Calculated properties

DFT (r2SCAN) predicts that AlCuAu2 [Fm-3m] has a ΔH_f of -0.26 eV per atom.
r2SCAN+U gives MnF4 [I4/mmm] a maximum magnetic moment on an individual atom of 2.32 μ_B, a magnetization of 0.00 T and a min(E_non-FM) − E_FM of -20 meV per magnetic atom.
hybrid DFT (HSE06) gives BaLuO4B [P-6] a computed band-gap energy of 5.34 eV.
r2SCANh predicts that Ga6CaN6 [P-3m1] has a computed E_g (direct) of 1.36 eV and a density of 5.74 g/cm3.
Experimentally, FeV (Pm-3m) has an ordered moment of 0.91 μB (for Fe, ordered alloy, average Fe moment) and a saturation moment per atom of 0.49 μB (CuZn type, 0 K, ordered state). DFT (PBE) predicts that CsCl-type FeV has a maximum magnetic moment on an individual atom of 1.16 μ_B, a magnetization of 0.39 T, an absolute value of the spin polarization at E_F of 64 % and a min(E_non-FM) − E_FM of 13 meV per magnetic atom.
r2SCAN+rVV10 predicts that La2WMoN6 [R3] has a V/N of 12.9 Å3/atom.
r2SCAN+U gives MnFeCr2O8 [Pmma] a V/N of 12.5 Å3/atom.
DFT (r2SCAN) gives RbMgIBr2 [P4/mbm] a V/N of 32.7 Å3/atom.
hybrid DFT (HSE06) gives TaAg2NaTe4 [P-42m] a computed band-gap energy of 1.65 eV.
Measurements on Na2KSb (Fm-3m) find a band gap of 1.0 eV. hybrid DFT (HSE06) predicts that Na2KSb [Fm-3m] has a computed band-gap energy of 1.50 eV.
a learned potential, on a structure that the potential relaxed and DFT didn't predicts that BeBS2 [C2/m] has a V_MLIP (MLIP-relaxed geometry, not DFT-relaxed) of 13.74 Å3/atom, a MLFF formation energy E_form of the MLFF-optimised structure without DFT re-optimisation of -0.768 eV per atom and a MLIP energy above competing phases (MLIP-relaxed structure, no DFT relaxation) of 157 meV atom⁻¹.
Measurements on BaI2 (C23, Pnma) find a formation enthalpy of -605.4 kJ/mol (298 K). DFT (PBE) gives BaI2 [Cmce] a ΔH_f of -1.80 eV per atom.
DFT (r2SCAN) predicts that Bi4La2Ca3 [P-3m1] has a magnetization M of 0.00 μB per atom.
DFT (PBE) gives Al2AuLaGe [I4mm] a magnetization M of 0.00 μB per atom.
r2SCAN+U gives Ni7O8 [P4/mmm] a V/N of 9.5 Å3/atom.
r2SCAN+U predicts that Li2Fe3Te2O12 [P1] has a V/N of 10.9 Å3/atom.
DFT (r2SCAN) gives NaYTc2O6 [Pmc21] a V/N of 11.4 Å3/atom.
DFT (r2SCAN) gives VMgSrN3 [P21/c] a computed E_g (direct) of 2.14 eV.
DFT (r2SCAN) gives Na4Mn3H2S6 [Cm] a magnetization M of 0.33 μB per atom.
r2SCAN+rVV10 gives Mn6Sb2Se3 [R3m] a V/N of 20.5 Å3/atom.
Measurements on Sr2FeMoO6 (tetragonal double perovskite, I4/m) find a band gap of 0 eV (metallic, no gap). PBEsol+DMFT at 600 K, paramagnetic gives Sr2FeMoO6 [I4/m] (double counting: following, kelvin: 600) a computed energy gap of the paramagnetic state from dynamical mean-field theory of 0.0 eV, a DMFT long-time local moment along one axis in the paramagnetic state, maximum over sites of 4.7 μ_B and a largest DMFT instantaneous on-site magnetic moment (z component) of 4.72 μ_B.
DFT (r2SCAN) gives Cs3RbAl4Cl16 [Pmn21] a computed band-gap energy of 6.22 eV.
r2SCAN+rVV10 gives HgCu2Cl4 [I-42m] a density of 4.86 g/cm3, an energy above the convex hull of competing phases of 73 meV atom⁻¹ and a crystal binding energy relative to isolated atoms of 2.71 eV per atom.
r2SCAN+U predicts that Mo2FeLiO8 [P-1] has a computed E_g (direct) of 2.85 eV.